First-principles data

A Zn atom (bonded to 3 O; 3.58 Å from the defect) at interstitial H (charge -1; as a hydroxyl; nearest metals Ga at 2.5 Å, Ga at 2.7 Å, In at 2.7 Å, Ga at 3.3 Å and Zn at 3.3 Å) in low-density a-InGaZnO4 model with ρ = 5.24 g·cm⁻³ was studied in LAK on r2SCAN geometries (remark: such values missed their lab check; a learned potential made the glass; metals trap two of the electrons, and in HSE06 such forms are almost never as stable as charge +1; includes a lasting rearrangement of the glass), where its QCC C_Q for Zn-67 equals 54.8 MHz.